Simulation summary

When interstitial nitrogen in the asymmetric Σ75 52.2° grain boundary (3 -4 0)/(2 -11 10) of body-centred cubic molybdenum (site ranked 3 of 147 from the most stable by a learned potential, 0.67 solute atoms per nm²) is calculated with DFT-r2SCAN, the min. N-Mo interatomic distance, d_min is 2.09 Å, the Bader charge on the nitrogen solute is -1.44 e and the atomic volume of the N solute (Voronoi) is 11.8 Å3.